When P-doped 3C-SiC (F-43m) with 6.25% of the C sites substituted (3.0×10²¹ cm⁻³) (neutral dopants arranged periodically, fixed undoped r2SCAN cell, without spin-orbit interaction) is calculated with HSE06 on r2SCAN geometries (remark: this method missed its lab check), the theoretical energy gap change of the dopant-free host with an equal number of excess electrons in a homogeneous neutralizing background is -0.108 eV, the optical mass m_opt with the donors replaced by host atoms and jellium at the same free-electron count is 0.392 mₑ and the bare plasma energy of the jellium-doped host at the same electron density is 3.26 eV.
We ran r2SCAN meta-GGA on the 4H polytype of SiC (P6₃mc) in which arsenic occupies 0.781% of the carbon sites (3.8×10²⁰ dopants per cm³) (uncharged dopants in a regular array, each on a hexagonal site next to 4 silicon atoms, r2SCAN lattice as before doping, 3m symmetry at the dopant, SOC ignored) (remark: the same calculation in HSE06 missed its lab check; another form is close in energy, and other methods may prefer it) and found that its theoretical energy gap change of the dopant-free host with an equal number of excess electrons in a homogeneous neutralizing background is -0.003 eV, its optical mass m_opt with the donors replaced by host atoms and jellium at the same free-electron count is 0.407 mₑ and its bare plasma energy of the jellium-doped host at the same electron density is 1.13 eV.
When ZnO:Al (P6₃mc) with [Al] = 8.8×10²⁰ cm⁻³ (2.08% of Zn sites) (neutral dopants arranged periodically, fixed undoped r2SCAN cell, without spin-orbit interaction) is calculated with HSE06 on r2SCAN geometries (remark: this method missed its lab check), the theoretical energy gap change of the dopant-free host with an equal number of excess electrons in a homogeneous neutralizing background is -0.105 eV, the blue shift of the absorption edge of the undoped host at the same electron concentration in jellium is 1.056 eV, the optical mass m_opt with the donors replaced by host atoms and jellium at the same free-electron count is 0.411 mₑ and the bare plasma energy of the jellium-doped host at the same electron density is 1.72 eV.
We ran TASK on r2SCAN+rVV10 geometries on 2H-WSe2 (P63/mmc) with Nb on 4.17% of the W sites (6.7×10²⁰ cm⁻³) (bulk layered crystal, periodic array of neutral dopants, at the undoped r2SCAN+rVV10 lattice, no spin-orbit coupling) (remark: the same calculation in HSE06 missed its lab check) and found that its theoretical hole-induced band gap change in the pristine host (jellium model, equal carrier density) is 0.004 eV.
When 3C-SiC (F-43m) with Bi on 0.926% of the C sites (4.5×10²⁰ cm⁻³) (periodic array of neutral dopants, at the undoped r2SCAN lattice, no spin-orbit coupling) is calculated with LAK on r2SCAN geometries (remark: the same calculation in HSE06 missed its lab check), the theoretical energy gap change of the dopant-free host with an equal number of excess electrons in a homogeneous neutralizing background is -0.015 eV, the optical mass m_opt with the donors replaced by host atoms and jellium at the same free-electron count is 0.336 mₑ and the bare plasma energy of the jellium-doped host at the same electron density is 1.36 eV.
We ran HSE06 on r2SCAN geometries on the P63mc phase of ZnO incorporating 2.6×10²¹ Zr atoms per cm³ in place of 6.25% of its Zn atoms (neutral dopants arranged periodically, fixed undoped r2SCAN cell, without spin-orbit interaction) (remark: this method missed its lab check) and found that its theoretical energy gap change of the dopant-free host with an equal number of excess electrons in a homogeneous neutralizing background is -0.489 eV, its blue shift of the absorption edge of the undoped host at the same electron concentration in jellium is 2.499 eV, its optical mass m_opt with the donors replaced by host atoms and jellium at the same free-electron count is 0.632 mₑ and its bare plasma energy of the jellium-doped host at the same electron density is 3.40 eV.
When SiGe (F-43m) with a substitutional bismuth concentration of 1.5×10²¹ cm⁻³ (6.25% of the germanium sublattice) (ordered alloy, periodically repeated neutral dopants, lattice constants fixed at the undoped r2SCAN values, no SOC) is calculated with r2SCAN meta-GGA (remark: the same calculation in HSE06 missed its lab check), the theoretical energy gap change of the dopant-free host with an equal number of excess electrons in a homogeneous neutralizing background is -0.017 eV.
We ran LAK on r2SCAN geometries on 4H-SiC:B (P63mc, [B] = 1.0×10²¹ cm⁻³, 2.08% of C sites) (uncharged dopants in a regular array, each on a quasi-cubic site next to 4 silicon atoms, r2SCAN lattice as before doping, 3m symmetry at the dopant, SOC ignored) (remark: the same calculation in HSE06 missed its lab check; another form is close in energy, and other methods may prefer it) and found that its theoretical hole-induced band gap change in the pristine host (jellium model, equal carrier density) is 0.026 eV, its optical mass of the pristine host at the same hole density with compensating jellium is 1.07 mₑ and its unscreened plasma energy of the undoped host at the same hole concentration with a jellium background is 1.14 eV.